DFT results

Task: estimate the PET-MAD-S 1.6 (machine-learned potential) result for tetragonal CuPd2In3 (space group P4/mmm, #123).
Answer: formation energy per atom -0.35 eV/atom

Task: estimate the PBEsol result for CdHgS2 (space group Pmc21).
Answer: formation energy per atom -0.42 eV/atom

Q: What does OFR2 give for orthorhombic TiZrB2 (space group Amm2, #38)?
A: The formation energy per atom is -0.75 eV/atom.

Q: What does OFR2 give for cubic MgYScAl (space group F-43m, #216)?
A: The formation energy per atom is -0.30 eV/atom.

Task: estimate the r2SCAN+D3(BJ)-ATM result for tetragonal Zn8SeTe7 (space group P-4m2, #115).
Answer: formation energy per atom -0.57 eV/atom

Q: What does HSE06 give for rhombohedral SrGeBr (space group R-3m, #166)?
A: The formation energy per atom is -1.38 eV/atom.

Q: What does HSE06 give for tetragonal Pb4HgS3Se2 (space group I4mm, #107)?
A: The formation energy per atom is -0.46 eV/atom.

Task: estimate the LDA result for tetragonal RbNaMg2P2 (space group P4mm, #99).
Answer: formation energy per atom -0.65 eV/atom

Task: estimate the LAK result for orthorhombic MoIr (space group Amm2, #38) (remark: doubtful: it includes the strain energy of another functional's geometry).
Answer: formation energy per atom -0.20 eV/atom

Q: What does PBEsol give for Ti2Pd2LiAg (space group Amm2)?
A: The formation energy per atom is -0.33 eV/atom.

Task: estimate the PET-OMat-S (machine-learned potential) result for orthorhombic InGaNAs (space group Pmc2_1, #26).
Answer: formation energy per atom -0.14 eV/atom

Task: estimate the r²SCAN result for tetragonal Rb4K2OTe2 (space group I4/mmm, #139).
Answer: formation energy per atom -1.19 eV/atom

Q: What does HSE06 give for tetragonal Na3Hg2In3Te8 (space group P-4, #81)?
A: The formation energy per atom is -0.60 eV/atom.

Q: What does rSCAN give for orthorhombic SnGe5 (space group Imm2, #44)?
A: The formation energy per atom is 0.03 eV/atom.

Q: What does PET-MAD-S 1.6 (machine-learned potential) give for tetragonal strontium thioaluminate (space group I422, #97)?
A: The formation energy per atom is -1.70 eV/atom.

Task: estimate the SevenNet-l3i5 (machine-learned potential) result for RhPt2Al4 (space group R-3m).
Answer: formation energy per atom -1.06 eV/atom

Q: What does LDA give for cubic TiMo2Al (space group F-43m, #216)?
A: The formation energy per atom is -0.20 eV/atom.

Task: estimate the r²SCAN result for half-Heusler ScPtBi.
Answer: formation energy per atom -1.07 eV/atom

Q: What does LDA give for HfSe (space group F-43m)?
A: The formation energy per atom is -0.38 eV/atom.

Task: estimate the TM result for cubic NaSrAs (space group F-43m, #216).
Answer: formation energy per atom -0.85 eV/atom

Q: What does PBEsol give for tetragonal BaMg3Te4 (space group P4/mmm, #123)?
A: The formation energy per atom is -0.92 eV/atom.

Q: What does r²SCAN give for HgGeO3 (space group R-3c)?
A: The formation energy per atom is -1.13 eV/atom.

Task: estimate the PET-MAD-S 1.6 (machine-learned potential) result for rhombohedral LiRhS2 (space group R-3m, #166).
Answer: formation energy per atom -0.97 eV/atom

Task: estimate the HSE06 result for hexagonal YZrAl6 (space group P-6m2, #187) (remark: doubtful: it includes the strain energy of another functional's geometry).
Answer: formation energy per atom -0.47 eV/atom

Q: What does r²SCAN give for Mg7BeSe8 (space group P3m1)?
A: The formation energy per atom is -1.38 eV/atom.

Q: What does r²SCAN give for HfSe2 (space group Pca21)?
A: The formation energy per atom is -1.35 eV/atom.

Task: estimate the PET-OMat-S (machine-learned potential) result for trigonal NbMoSi2 (space group P3m1, #156).
Answer: formation energy per atom -0.31 eV/atom

Task: estimate the PBEsol result for tetragonal Al4SnSb2Te (space group I-42m, #121).
Answer: formation energy per atom -0.09 eV/atom

Q: What does TM give for tetragonal Zr4Hf4SiGe3 (space group I4mm, #107) (remark: doubtful: it includes the strain energy of another functional's geometry)?
A: The formation energy per atom is -0.73 eV/atom.

Task: estimate the HSE06 result for TiNb2RuN2 (space group Imm2).
Answer: formation energy per atom -0.84 eV/atom

Task: estimate the r2SCAN+SOC result for cubic W6GeSi (space group Pm-3, #200).
Answer: formation energy per atom 0.09 eV/atom

Q: What does HSE06 give for orthorhombic Sc2HfTe4 (space group Cmmm, #65)?
A: The formation energy per atom is -1.21 eV/atom.